{"compound": "MgLaCu2", "system": "(10-10) film, about 8 Å thick", "method": "HSE06 hybrid DFT", "density of states within about 0.2 eV of the Fermi level [states/eV per atom]": 0.585}